Calculated properties

PtNi2CuO5 in Imma by r²SCAN+U → volume 10.5 Å³/atom
V2HfO5 in Cmc2_1 by r²SCAN+U → volume 12.3 Å³/atom
Al2SeO6 in P4_2/mnm by hybrid DFT (HSE06) → volume 8.8 Å³/atom
ScSbN in P4/nmm by r²SCAN+rVV10 → volume 18.9 Å³/atom
Sn2TaO6 in Pnna by r²SCAN+rVV10 → volume 12.4 Å³/atom
YV6S8 in P1 by DFT (r2SCAN) → volume 18.2 Å³/atom
CoNi2B3 in Cmcm by DFT (r2SCAN) → volume 7.8 Å³/atom
CaGeBi2 in I-42d by r²SCAN+rVV10 → volume 33.3 Å³/atom
Ca2Mn3Ni3Al2B2 in P6mm by DFT (r2SCAN) → volume 14.2 Å³/atom
CuZr2Si in I-4m2 by DFT (r2SCAN) → volume 17.9 Å³/atom
TiNi2BiO6 in C2 by r²SCAN+U+rVV10 → volume 12.1 Å³/atom
Ta6GeBi in Pmma by DFT (r2SCAN) → volume 19.5 Å³/atom